Simulation summary

[HSE06] (010)-oriented In₂TiF₆ surface (C2/m, no. 12), slab thickness = 15.0 Å: valence band maximum below the vacuum level = 6.47 eV
[HSE12] (110)-oriented lutetium niobate surface (C2/m, no. 12), slab thickness = 11.3 Å: valence band maximum below the vacuum level = 7.93 eV
[HSE06] HgGaTeI, neutral Ga-on-Te antisite in a sheet, 36-atom simulation cell (remark: doubtful): valence band maximum below the vacuum level = 5.08 eV
[MS-PBEl] (11-20)-oriented Al₄P₃As surface (P3m1, no. 156), slab thickness = 5.8 Å: valence band maximum below the vacuum level = 5.77 eV
[PBEsol] (010)-oriented K₂HgTe₂ surface (C2/m, no. 12), slab thickness = 3.5 Å: valence band maximum below the vacuum level = 4.47 eV
[N12-SX] (010)-oriented Sr₂HfTe₄ surface (Pbam, no. 55), slab thickness = 19.7 Å: valence band maximum below the vacuum level = 4.52 eV
[LDA] (110)-oriented Cu₂SiSeTe₂ surface (Cmc2₁, no. 36), slab thickness = 12.1 Å: valence band maximum below the vacuum level = 5.05 eV
[PBEsol] Al2CO (I-42d), (110) surface, 9.4 Å film: valence band maximum below the vacuum level = 5.07 eV